formula, system, method, remark, result
bare Cu2O(111), "surface Cu atom (bonded to O, and to O of the adsorbate; 0.6 Å below the adsorbate-free surface's top heavy atom) beside intact adsorbed MeOH, coverage 0.81 per nm²", HSE06 ΔSCF on r2SCAN+rVV10 geometries, "its lab check passed, but had no case like this; another termination may be more stable; the surface is metastable, as it has a lower form; includes a rearrangement of the slab; its calibration, in a metal, may not carry over; less sure for a transition metal in a compound", "core-level Cu 2p3/2 binding energy (from the vacuum level of the adsorbate-free surface, calibrated to one measured line) 937.78 eV"
bare (111)-oriented copper surface, "surface Cu atom (bonded to 9 Cu, and to F of the adsorbate; 0.1 Å above the adsorbate-free surface's top heavy atom; one of 2 alike) beside intact adsorbed GaF3, adsorption density 1.14 nm⁻²", RPBE ΔSCF on r2SCAN+rVV10 geometries, "its lab check passed, but had no case like this", "core-level Cu 2p3/2 binding energy (from the Fermi level, calibrated to one measured line) 932.35 eV; core-level Cu 2p3/2 binding-energy shift (relative to the substrate's own line) -0.46 eV"